First-principles data

Within DFT (r2SCAN), Li2CeCoH8 [P-3m1] is found to have a spontaneous magnetization of 0.12 T.
Within DFT (r2SCAN), CaPt5As2 [Immm, No. 71] is found to have an orbital-resolved DOS at EF for Ca 3d (eV⁻¹ per Ca atom) of 0.16, an orbital-resolved DOS at EF for Pt 5d (eV⁻¹ per Pt atom) of 0.56, an orbital-resolved DOS at EF for As 4s (eV⁻¹ per As atom) of 0.033 and an orbital-resolved DOS at EF for As 4p (eV⁻¹ per As atom) of 0.42.